Calculated properties

Zr$_3$S$_4$Se$_2$ (space group C2/m) | LDA (remark: doubtful: the gap is so narrow that the bands may be inverted) | m$_e$* 0.45 m0
GeTiO3 (space group R-3) | rev-vdW-DF2 | m$_e$* 1.58 m0
Bi$_3$SbSe$_2$STe$_3$ (space group Cm) | PBE+D3 | m$_e$* 0.17 m0
Y3Ga2InN6 (space group Cm) | PBE | m$_e$* 0.18 m0
Sb₂SSeTe (space group #6) | r2SCAN+D3(BJ) (remark: doubtful: the gap is so narrow that the bands may be inverted) | m$_e$* 0.20 m0
Zn4Te3Se (space group P-43m) | PBE+D3(BJ) | m$_e$* 0.09 m0
B$_4$P$_3$N (space group P$\bar{4}$3m) | PBE | m$_e$* 0.46 m0
GaAl$_5$P$_3$As$_3$ (space group P31m) | LDA | m$_e$* 0.34 m0
SiGe$_3$N$_4$O$_2$ (space group P1) | PBE | m$_e$* 0.38 m0
Y2Sc3In3N8 (space group Pmm2) | PBE | m$_e$* 0.27 m0
HfZrO4 (space group I41/a) | PBEsol | m$_e$* 0.80 m0
GaAlLa$_2$O$_6$ (space group R$\bar{3}$) | PBEsol | m$_e$* 1.85 m0
SnCdMgGeO$_6$ (space group R3) | WC | m$_e$* 0.23 m0
In$_3$AlGaSb$_5$ (space group Cm) | r2SCAN | m$_e$* 0.03 m0
NiRbKO$_2$ (space group Cmcm) | PBE (remark: doubtful) | m$_e$* 7.09 m0
HfZrSiN4 (space group I212121) | PBE | m$_e$* 0.57 m0
AgHgAsS3 (space group Cc) | optB88-vdW | m$_e$* 0.58 m0
NbBiC$_2$ (space group R3m) | PBE+D3(BJ) | m$_e$* 0.46 m0
TeSe$_5$ (space group C2) | PBEsol (remark: doubtful: the gap is so narrow that the bands may be inverted) | m$_e$* 0.06 m0
BeF2 (space group P6222) | GLLB-SC | m$_e$* 0.73 m0
ordered AlAs$_{0.8}$Sb$_{0.2}$ (space group I$\bar{4}$m2) | PBEsol | m$_e$* 0.35 m0
BiFe$_2$Ta$_2$Sb (space group P$\bar{4}$m2) | PBEsol | m$_e$* 0.36 m0
ScIn2Al2GaN6 (space group Cm) | rev-vdW-DF2 | m$_e$* 0.21 m0
AlY$_3$O$_6$ (space group R3) | PBEsol | m$_e$* 0.53 m0